Computed values

HI⁺ → H⁺ + I (gas phase) by ωB97M-V//ωB97X-D3(BJ) (remark: not checked against measurements) -> ΔE_diss(0 K) 6.17 eV
Cu self-diffusion along the coincidence interface of Cu(111) with Ti(0001), matched at 4:3 surface cells, rotated by 30°, Ti strained by -0.6% and -0.6% by r²SCAN (remark: this method missed its lab check; an idealized interface; metastable, as the host can rebuild around the defect; may depend on the cell's width) -> activation energy difference relative to bulk diffusion, along the easiest direction -0.57 eV
IGZO [P2/m, No. 10], (Hf_{In} + O_{i}) complex, ordered rows of Ga and Zn, defect charge +1, C1 (pseudo-Cs) symmetry by RPBE at r2SCAN's lattice -> O-O bond distance at the defect site 1.464 Å
a-Si2N2O with mixed termination (1.7 NH2 + 3.4 OH + 3.4 NH per nm²), GeH4 adsorbed, slab cell with a surface area of 1.18 nm² by r2SCAN+rVV10 (remark: not checked against measurements; one patch of a glass that a learned potential made; the slab has a lower form) -> adsorption energy of the intact molecule, negative when bound -0.30 eV
gaseous MoCl2(NCMe)2, name: bis(acetonitrile)dichloromolybdenum by r2SCAN-D4//ωB97X-D3(BJ) (remark: not checked against measurements; a ground state's spin is unsure; the ion is at best metastable) -> AEA 0.70 eV, anion vertical detachment energy 0.71 eV
silicon carbide [F-43m, No. 216], interstitial H at the Si-core 90° Lomer dislocation, Burgers vector 1/2⟨110⟩, line along ⟨110⟩, glide plane (001), core structure: 5/7 ring, one defect per 12.3 Å of line by HSE06 on r2SCAN geometries (remark: not checked against measurements; the crystal between the cell's cores is strongly sheared) -> equilibrium charge state q at the dislocation core for EF = E_VBM + Eg/2 1 e, stable q (bulk site, EF − EV = Eg/2) 1 e, ε(+1/0) − E_VBM,bulk at the core 1.91 eV, charge transition level ε(+1/-1) in the bulk, relative to the VBM 1.75 eV
amorphous In-Ga-Zn-O (In:Ga:Zn = 5:1:3), O atom (bonded to 2 In, 1 Ga and 1 Zn; 2.62 Å from the defect) at interstitial H (charge -1; as H on metal; nearest metals In at 1.8 Å, Zn at 1.9 Å, In at 2.3 Å, Ga at 2.5 Å and Zn at 3.4 Å) by HSE06 on r2SCAN geometries (remark: such values missed their lab check; a learned potential made the glass; usually not the lowest form at this charge) -> electric quadrupole coupling constant C_Q of the O-17 nucleus 3.66 MHz
O vacancy near the amorphous HfO2/amorphous InGaZn4O7 interface, 6.6 Å into the amorphous InGaZn4O7 from interface 2, total charge +2, reaction: H in the O vacancy + H on a nearby anion → the vacancy + H2 by r²SCAN (remark: one path at one site in one model; only H's modes are counted; not checked against measurements) -> change in forward barrier height due to zero-point energy, for hydrogen -0.104 eV, zero-point vibrational energy (ZPVE) correction to the forward barrier height, deuterium case -0.073 eV, zero-point energy correction to the reverse barrier for hydrogen 0.027 eV, zero-point correction to the reverse barrier with deuterium 0.019 eV, zero-point energy correction to the reaction energy, with hydrogen -0.131 eV, change in reaction energy due to zero-point energy, deuterated -0.093 eV
gas-phase reaction MoCl5 + B(OH)(OSiH3)2 → Mo(OB(OSiH3)2)Cl4 + HCl, second reactant: a molecular model of boron's hydroxyl; surface modeled: silica by transition-state theory with Eckart tunneling on PW6B95-D3(BJ)//ωB97X-D3(BJ) (remark: not checked against measurements) -> log10(k∞/cm³ molecule⁻¹ s⁻¹) at 100 °C -19.7, log10(k∞/cm³ molecule⁻¹ s⁻¹) at 200 °C -18.9, log10(k∞/cm³ molecule⁻¹ s⁻¹) at 300 °C -18.4, log10(k∞/cm³ molecule⁻¹ s⁻¹) at 400 °C -18.0
amorphous In-Ga-Zn oxide (In:Ga:Zn = 2:2:1), O atom (bonded to 1 In, 1 Ga and 1 Zn at 1.81 to 2.11 Å), defect-free, quenched sample 1 by HSE06 on r2SCAN geometries (remark: such values missed their lab check; a learned potential made the glass) -> electric quadrupole coupling constant C_Q of the O-17 nucleus 6.36 MHz
β-Si3N4 [P63/m], O on N's site next to a vacancy of N, charge +1, spin 1/2, on the N site with 3 Si at a mean 1.73 Å and the N site with 3 Si at a mean 1.74 Å, about Cs symmetry, nucleus: N with 3 Si at 1.71 to 1.73 Å, 2.79 Å from the atom with the most spin by HSE (remark: this charge is never the stable one) -> isotropic ¹⁴N hfcc 27.7 MHz, dipolar hyperfine coupling T of ¹⁴N (A∥ = A_iso + 2T) 6.77 MHz, quadrupolar coupling constant CQ for nitrogen-14 -1.69 MHz, asymmetry of the EFG tensor 0.24, ∫(ρ↑ − ρ↓) dV over the atom's Voronoi cell 0.125 electrons, site-projected net spin of s character (PAW sphere) 0.010 electrons
amorphous In-Ga-Zn-O (In:Ga:Zn = 1:3:6), O atom (bonded to 1 In, 1 Ga and 1 Zn; 1.53 Å from the defect) at an O vacancy (charge +2; the missing O was bonded to 1 In and 3 Zn; nearest metals Zn at 2.2 Å, In at 2.4 Å, Zn at 2.8 Å, Ga at 3.0 Å and Zn at 3.0 Å) by r²SCAN (remark: such values missed their lab check; a learned potential made the glass) -> electric quadrupole coupling constant C_Q of the O-17 nucleus 4.68 MHz, asymmetry ηQ of the quadrupole coupling tensor 0.63
the reaction Rh(cyclo[C(CH2)CHCHCHCH])* → Rh* + cyclo[C(CH2)CHCHCHCH]* on Rh(111) by RPBE//rev-vdW-DF2 (remark: this method puts whole depositions too far uphill) -> reaction energy with each species adsorbed separately 0.02 eV
initially clean monoclinic HfO2(-111) with 1.5 HF per nm² adsorbed, A = 1.31 nm² per surface cell by HSE06//r2SCAN+rVV10 -> slab VBM vs. vacuum -7.52 eV, slab EC relative to the vacuum level -1.90 eV
interstitial F segregated to the RuAl(110)/WC-structured TaN(0001) interface with Ta termination of the TaN, A = 1.51 nm² per solute, coincidence lattice of 6:10 surface meshes, azimuthal rotation 24.7°, TaN strained by 1.6% and -0.5% by r²SCAN (remark: not checked against measurements; an idealized interface, with no sites tried inside the TaN; its electronic state is unsure; the host has moments that may be an artifact; the conductor would break within itself first) -> energy to move a solute from an interstitial site in bulk RuAl to the TaN fracture surface (negative if bound) -6.03 eV
180° (11-20) domain wall in wurtzite AlN containing a V_Al–O_N defect complex, armchair inversion DW, two-site defect carrying charge -2 at (0.333, 0.667, 0) and (0.333, 0.667, -0.5) in the high-symmetry nonpolar cell, 1 per 107 Å² of DW, motion in the flat-wall approximation by r2SCAN+rVV10 (remark: not checked against measurements; the defect partly reverses its neighbours; uncorrected for its images' field, which can attract the wall) -> energy barrier for the domain wall to step through the defect in the easier direction 0.896 eV, ΔE‡ of the domain-wall step through the defect, harder direction 1.257 eV, highest overall energy barrier for domain-wall motion past the defect in the easier direction 2.311 eV, overall migration barrier of the domain wall past the defect in the harder direction 3.181 eV
gaseous MoBr2(CO)⁺, quartet, cation of: dibromo(carbonyl)molybdenum by r2SCAN-D4//ωB97X-D3(BJ) (remark: the doublet is spin-contaminated, so the true gap may differ much) -> change in electronic energy from quartet to doublet 0.25 eV
reaction Co(C2H4)2(g) + e⁻ → Co(C2H4)⁺(g) + C2H4(g) + 2e⁻ by PBE0-D3(BJ)//ωB97X-D3(BJ) (remark: not checked against measurements; the double hybrid and the other functionals disagree) -> thermodynamic energy threshold E_thr at 0 K 7.86 eV
hydrogen transfer to the surface (C2H5* → C2H4* + H*) on Al-terminated RuAl(100) with an initial Al adatom density of 9.3 nm⁻², lateral cell area: 1.07 nm² by rev-vdW-DF2 -> length of the breaking C-H bond in the transition state 1.58 Å, imaginary frequency of the transition state (magnitude, rigid slab) 1245 1/cm, Bader charge on the adsorbate in the transition state (net) -1.42 e, ΔZPE‡ (forward) -0.18 eV
Sc-doped antipolar orthorhombic Pbca Hf0.5Zr0.5O2 with 6.25% Sc on the cation sites and 1.56% charge-compensating O vacancies on the O sites, film constrained in plane to the (001) net of the polar phase, biaxially strained by -3%, own lowest-energy orientation, alloy modeled by one Hf15Zr15Sc2O63 SQS by GGA-PBEsol (remark: not checked against measurements) -> shortest cell edge in the pseudocubic setting 4.883 Å, intermediate pseudocubic lattice parameter 5.076 Å, longest pseudocubic lattice constant 5.276 Å
bare Ru(0001), full inhibitor layer of butanethiol (bound by BuSH → C4H9S* + ½ H2), 1.57 nm² cell, 5.7 molecules per nm² by optB88-vdW//r2SCAN+rVV10 (remark: r2SCAN+rVV10 missed its lab check on layers' densities and losses) -> total reaction energy of the layer divided by its number of molecules -2.25 eV, adsorption reaction energy of the weakest-bound molecule in the layer (negative = exothermic) -2.07 eV
solid Pt(C10H5F7NO)2 (C10H5F7NO has SMILES [O-]C(=Cc1ccccn1)C(F)(F)C(F)(F)C(F)(F)F), molecular solid, P21/c, 2 f.u. per primitive cell, assumed isostructural with the palladium analogue by r2SCAN-D4//rev-vdW-DF2 (remark: the same calculation in rev-vdW-DF2 missed its lab check on differences between like compounds) -> electronic energy change on sublimation (no vibrational terms) 157.3 kJ/mol, Δ_subH at 298 K (approximated by static Δ_subE − 2RT) 152.4 kJ/mol, D4 dispersion correction to the static sublimation energy 101.4 kJ/mol
gaseous CHCl=CHCl, name: (Z)-1,2-dichloroethylene by ωB97X-D3(BJ) -> zero-point energy 0.946 eV, minimum harmonic frequency ω_min 170 1/cm, highest vibrational frequency in the harmonic approximation 3255 1/cm
cubic scandium(III) oxide [Ia-3, No. 206], W_{Sc}, Wyckoff 8a site, 6-fold coordinated by O, mean neighbour distance 2.12 Å by HSE -> full width at half maximum of the emission band at 300 K for electron capture at charge +3 0.73 eV
gas-phase dissociation HfCl3(dmp) → HfCl2(dmp) + Cl, dmp: 3-dimethylaminopropyl by B2GP-PLYP-D3(BJ)//ωB97X-D3(BJ) (remark: not checked against measurements) -> bond dissociation energy (BDE) at 0 K 5.42 eV
V5SiB2 [I4/mcm], r2SCAN structure by GGA-PBEsol -> ballistic-limit conductance per cross-sectional area, current crossing the (001) plane 0.465 ×10¹⁵ S/m², ballistic-limit conductance per cross-sectional area, current crossing the (100) plane 0.438 ×10¹⁵ S/m², ballistic-limit conductance per cross-sectional area, current crossing the (110) plane 0.432 ×10¹⁵ S/m², ballistic-limit conductance per cross-sectional area, current crossing the (101) plane 0.438 ×10¹⁵ S/m², ballistic-limit conductance per cross-sectional area, current crossing the (111) plane 0.439 ×10¹⁵ S/m²
gas-phase reaction TaHI4 → TaI3 + HI by CCSD(T)//PBE0-D3(BJ) (remark: not checked against measurements) -> reaction enthalpy at 298 K 239.5 kJ/mol
amorphous In-Ga-Zn-O (In:Ga:Zn = 1:1:4), O atom (neighbours Zn at 1.98 Å (which has 4 O), Zn at 1.99 Å (4 O), In at 2.19 Å (5 O), In at 2.40 Å (6 O); 2.53 Å from the defect) at interstitial H (charge -1; as H on metal; nearest metals In at 1.8 Å, In at 2.0 Å, Zn at 3.0 Å, Zn at 3.0 Å and Zn at 3.2 Å) by HSE06 on r2SCAN geometries (remark: such values missed their lab check; a learned potential made the glass; usually not the lowest form at this charge; includes a lasting rearrangement of the glass; the sign means little, as η is near 1) -> electric quadrupole coupling constant C_Q of the O-17 nucleus 2.85 MHz, asymmetry ηQ of the quadrupole coupling tensor 0.81
pair of neutral N and Ru atoms in vacuum, energetically lowest electronic state obtained by scalar-relativistic r2SCAN -> highest occupied one-electron energy level at an internuclear separation of 0.45 Å -3.17 eV, highest occupied one-electron energy level at an internuclear separation of 0.5 Å -3.14 eV, highest occupied one-electron energy level at an internuclear separation of 0.6 Å -3.05 eV, highest occupied one-electron energy level at an internuclear separation of 0.7 Å -3.19 eV, highest occupied one-electron energy level at an internuclear separation of 0.8 Å -3.32 eV, highest occupied one-electron energy level at an internuclear separation of 0.9 Å -3.51 eV
Cr single atom on pristine 1H-phase WS2 monolayer, free-standing by RPBE on r2SCAN+rVV10 geometries (remark: not checked against measurements; assumes that the spin changes freely) -> penetration barrier through the sheet from the landing site 3.31 eV
a-InGaO (In:Ga = 1:5), Ga atom (neighbours O at 1.83, 1.85 and 1.87 Å; nearest metal Ga at 2.71 Å; 1.9 Å from the defect) with the most spin in its sphere at an O vacancy (charge +1; the missing O was bonded to 3 Ga; nearest metals Ga at 1.5 Å, Ga at 1.9 Å, Ga at 2.1 Å, Ga at 3.2 Å and Ga at 3.5 Å) by r²SCAN (remark: not checked against measurements; a learned potential made the glass; this method's Ga and In couplings were 30 to 70% too small in two measured radicals; the isotropic part lacks core polarization; this form is never the stable one in HSE06) -> Fermi contact term of the ⁶⁹Ga nucleus 2136 MHz, smallest-magnitude principal component of the ⁶⁹Ga HFC tensor 2057 MHz, intermediate-magnitude principal value of the ⁶⁹Ga hyperfine tensor 2059 MHz, gallium-69 principal hyperfine parameter A of largest magnitude 2292 MHz
gas-phase dissociative ionization e⁻ + AlCl2(NEt2) → AlCl2⁺ + NEt2 + 2 e⁻ by PBE0-D3(BJ)//ωB97X-D3(BJ) (remark: not checked against measurements) -> thermodynamic energy threshold E_thr at 0 K 11.67 eV